First-principles data

Crystal	Symmetry	Case	Theory	Remark	Result	observed
orthorhombic Fe₂ThB₂	Fddd, No. 70	-	r²SCAN	-	modulus of rigidity 56 GPa; modulus of elasticity 153 GPa	-
LaThC	R3m	-	r2SCAN+rVV10	-	theoretical density 8.03 g/cc; formation energy with respect to competing phases 42 meV per atom; cohesive energy 6.35 eV/atom; density of states at the Fermi energy 0.62 per eV per atom	-
hexagonal GaNb₄C₃	P6₃/mmc, No. 194	(0001) face	r²SCAN	-	surface energy 2.34 J/m²	-
triclinic ZrAl₂SrO₆	P-1, No. 2	-	r²SCAN	-	ΔEf -3.42 eV/atom	-
rock-salt rubidium bromide	Fm-3m, No. 225	-	r²SCAN	-	ΔEf -1.99 eV/atom	formation enthalpy -389 kJ/mol (298 K)
PtVSbS6	P21/m	-	r2SCAN+rVV10	the magnetic order is undecided	largest local moment 1.23 Bohr magnetons; saturation magnetic polarisation Js 0.07 T; Fermi-level spin polarization magnitude 51 %	-
triclinic VRhInO₆	P-1, No. 2	-	r²SCAN	the magnetic order is undecided	largest local moment 0.42 Bohr magnetons; saturation magnetic polarisation Js 0.10 T; Fermi-level spin polarization magnitude 36 %; energy change from FM to the most stable non-FM ordering 0.0 meV per magnetic atom	-
orthorhombic yttrium scandate (YScO₃)	Pnma, No. 62	-	r²SCAN	-	mean atomic volume 12.2 Å³/atom	-
monoclinic FeBSe₃	C2/m, No. 12	-	r2SCAN+rVV10	-	ΔEf -0.24 eV/atom	-
MgSiO3	Pnma	-	HSE	-	computed direct band gap 6.57 eV	MgSiO3 (enstatite, Pbca): band gap 8.8 eV (300 K, normal-incidence specular reflectance)
triclinic As₂TeS₂	P-1, No. 2	-	r2SCAN+rVV10	-	mean atomic volume 28.5 Å³/atom	-
TaNb3N4	P-6	-	r²SCAN	-	ΔEf -1.35 eV/atom	-
monoclinic Al₃Si₄Sb₃	Pm, No. 6	no spin	r2SCAN+rVV10	-	mean atomic volume 25.6 Å³/atom	-
orthorhombic dimanganese boride	-	(131) face	r²SCAN	-	surface energy 2.73 J/m²	-
orthorhombic W₆Ag₂O₁₉	Cmc2₁, No. 36	-	HSE	-	mean atomic volume 13.7 Å³/atom	-
orthorhombic Fe₂Mn₂V₂Si₅	Ibam, No. 72	-	r²SCAN	-	mean atomic volume 11.9 Å³/atom	-
hexagonal Mo₃VN₄	P-6m2, No. 187	-	r²SCAN	-	net magnetic moment μ 0.00 μB per atom	-
orthorhombic Al₄CuCo₂Mn	Cmmm, No. 65	-	r²SCAN	-	largest local moment 2.37 Bohr magnetons; saturation magnetic polarisation Js 0.09 T; Fermi-level spin polarization magnitude 23 %; energy change from FM to the most stable non-FM ordering -6 meV per magnetic atom	-
orthorhombic PtFeSi	Pnma, No. 62	(100) face	r²SCAN	-	vacuum work function 4.36 eV	-
monoclinic NiCa₂P₂	C2/m, No. 12	no spin	r2SCAN+rVV10	-	mean atomic volume 19.0 Å³/atom	-
monoclinic ZrPd₂BiS₆	Pm, No. 6	-	r2SCAN+rVV10	-	theoretical density 5.37 g/cc; formation energy with respect to competing phases 72 meV per atom; cohesive energy 4.37 eV/atom	-
cubic Pt₃Co₂	P4₁32, No. 213	-	r²SCAN	-	net magnetic moment μ 1.10 μB per atom	-
triclinic AlVO₅B	P-1, No. 2	-	r2SCAN+U	the magnetic order is undecided	largest local moment 0.85 Bohr magnetons; saturation magnetic polarisation Js 0.17 T; energy change from FM to the most stable non-FM ordering 0.0 meV per magnetic atom	-
triclinic Cu₅Ag₄O₁₀	P-1, No. 2	-	r²SCAN	-	theoretical density 6.51 g/cc; formation energy with respect to competing phases 43 meV per atom; cohesive energy 3.59 eV/atom; density of states at the Fermi energy 0.39 per eV per atom	-
orthorhombic TaMgN₂	Pnma, No. 62	no spin	r²SCAN	-	theoretical density 9.38 g/cc; cohesive energy 6.15 eV/atom	-
MgHgO2	R-3m	-	r2SCAN+rVV10	-	theoretical density 8.12 g/cc; cohesive energy 3.80 eV/atom	-
SrO2	P1	-	DD-RSH-CAM with spin-orbit coupling	-	computed Eg^dir − Eg (DD-RSH-CAM) 0.10 eV	-
hexagonal PtScSi	P-62m, No. 189	-	r²SCAN	-	ΔEf -1.22 eV/atom	-
SiSeF8	P-1	-	r2SCAN+rVV10	-	theoretical density 3.21 g/cc; formation energy with respect to competing phases 12 meV per atom; cohesive energy 4.07 eV/atom	-
Cu2Sb-type manganese aluminum germanide	-	-	GGA-PBEsol	-	modulus of rigidity 59 GPa; modulus of elasticity 155 GPa	-
tetragonal MoTaC	P4/nmm, No. 129	-	r²SCAN	-	mean atomic volume 12.8 Å³/atom	-
orthorhombic Al₃BN₄	Pmn2₁, No. 31	-	r²SCAN	-	ΔEf -1.40 eV/atom	-